Computed values

When RbAgPbCl4 in #11 is calculated with r2SCAN+rVV10, the formation enthalpy is -1.42 eV/atom.
When CoRh5Ir4 in #123 is calculated with r2SCAN meta-GGA, the formation enthalpy is 0.00 eV/atom.